DFT results

[r2SCAN+rVV10] hydroxylated MgO(111) surface with 13.1 bridging OH groups per nm², surface Mg atom (bonded to 6 O; 1.1 Å below the surface's top heavy atom; one of 12 alike): shortest bond length Mg-O = 2.01 Å, longest bond length Mg-O = 2.10 Å